Calculated properties

Task: estimate the r2SCAN result for monoclinic MgCd₂Zn₃O₆ (magnesium cadmium zinc oxide) [No. 8] (at 15 gigapascals).
Answer: longest distance from O to its first shell of neighbours 2.164 Å and change in volume -9.232 %

Q: What does r2SCAN give for LaTiNO2 [Pmma] (at 5 GPa)?
A: The longest distance from O to its first shell of neighbours is 2.056 Å and the change in volume is -2.431 %.

Task: estimate the PBE result for orthorhombic TaNb₃O₈ (tantalum niobium oxide) [No. 47].
Answer: longest distance from O to its first shell of neighbours 2.093 Å

Q: What does PBEsol give for Mg2ZnO3 [Pmmm] (at 4.5 GPa)?
A: The longest distance from O to its first shell of neighbours is 2.117 Å and the change in volume is -2.488 %.

Q: What does r2SCAN give for monoclinic TiCu₃O₄ (titanium copper oxide) [No. 10] (at 3 gigapascals)?
A: The longest distance from O to its first shell of neighbours is 2.009 Å and the change in volume is -2.271 %.

Task: estimate the r2SCAN result for monoclinic TiSiO₄ [No. 3] (-2.4% strain applied along the [010] axis).
Answer: longest distance from O to its first shell of neighbours 1.816 Å and mean transverse strain 0.084 %

Task: estimate the PBE result for HfSnO4 [Cmmm] (-1% uniaxial strain along [010]).
Answer: longest distance from O to its first shell of neighbours 2.097 Å and mean transverse strain 0.111 %

Task: estimate the PBEsol result for orthorhombic Ti₂N₂O [No. 36] (+0.5% strain applied along the [100] axis).
Answer: longest distance from O to its first shell of neighbours 1.812 Å and mean transverse strain -0.218 %

Task: estimate the PBE result for orthorhombic BaTiO₃ (barium titanium oxide) [No. 20] (+0.5% strain applied along the [001] axis).
Answer: longest distance from O to its first shell of neighbours 2.006 Å and mean transverse strain -0.081 %

Task: estimate the rev-vdW-DF2 result for CuGaO2 [Cmc21] (+3% biaxial strain in the (010) plane).
Answer: longest distance from O to its first shell of neighbours 2.203 Å and strain normal to the (010) plane -3.172 %

Q: What does rev-vdW-DF2 give for orthorhombic WO₂Br₂ [No. 51] (+1% strain applied along the [100] axis)?
A: The longest distance from O to its first shell of neighbours is 1.913 Å and the mean transverse strain is -0.195 %.

Q: What does PBEsol give for monoclinic Sc₂GaAlO₆ (scandium gallium aluminum oxide) [No. 8] (biaxial ε∥ = +2.4%, (100) plane)?
A: The longest distance from O to its first shell of neighbours is 2.190 Å and the strain normal to the (100) plane is -2.096 %.

Q: What does PBE give for monoclinic LiCuAg₆O₄ (lithium copper silver oxide) [No. 5] (biaxial ε∥ = +2%, (010) plane)?
A: The longest distance from O to its first shell of neighbours is 2.170 Å and the strain normal to the (010) plane is -2.858 %.

Q: What does r2SCAN give for monoclinic InSc₃O₆ (indium scandium oxide) [No. 6] (at 4 gigapascals)?
A: The longest distance from O to its first shell of neighbours is 2.284 Å and the change in volume is -2.280 %.

Task: estimate the PBEsol result for monoclinic Pb₃ZrTi₂O₉ (lead zirconium titanium oxide) [No. 6] (biaxial ε∥ = +3.6%, (001) plane).
Answer: longest distance from O to its first shell of neighbours 2.266 Å and strain normal to the (001) plane -2.209 %

Task: estimate the PBE result for orthorhombic NaO (sodium oxide) [No. 71] (biaxial ε∥ = -3.6%, (010) plane).
Answer: longest distance from O to its first shell of neighbours 1.540 Å and strain normal to the (010) plane 2.245 %

Q: What does PBEsol give for orthorhombic HfNbTi₂O₈ (hafnium niobium titanium oxide) [No. 35] (+2% strain applied along the [100] axis)?
A: The longest distance from O to its first shell of neighbours is 2.075 Å and the mean transverse strain is -0.288 %.

Task: estimate the PBE result for KRb3Ni2O4 [Amm2] (-1.2% biaxial strain in the (001) plane).
Answer: longest distance from O to its first shell of neighbours 1.703 Å and strain normal to the (001) plane 0.709 %

Q: What does PBEsol give for tetragonal BaSrTi₂O₆ (barium strontium titanium oxide) [No. 107] (remark: doubtful)?
A: The longest distance from O to its first shell of neighbours is 2.094 Å.

Q: What does PBE give for monoclinic Cd₃In₂GeO₈ [No. 8] (biaxial ε∥ = +2.25%, (001) plane)?
A: The longest distance from O to its first shell of neighbours is 2.295 Å and the strain normal to the (001) plane is -3.887 %.

Task: estimate the PBE result for orthorhombic Sr₃NbRu₂O₉ (strontium niobium ruthenium oxide) [No. 65].
Answer: longest distance from O to its first shell of neighbours 2.012 Å

Task: estimate the PBE result for VTiNbO6 [Cm] (-1.5% biaxial strain in the (001) plane).
Answer: longest distance from O to its first shell of neighbours 2.183 Å and strain normal to the (001) plane 1.824 %

Q: What does PBEsol give for monoclinic LaLuTa₂O₈ (lanthanum lutetium tantalum oxide) [No. 5] (biaxial ε∥ = -3.6%, (100) plane)?
A: The longest distance from O to its first shell of neighbours is 1.956 Å and the strain normal to the (100) plane is 2.899 %.

Task: estimate the PBEsol result for Ti2SO [Imm2].
Answer: longest distance from O to its first shell of neighbours 2.195 Å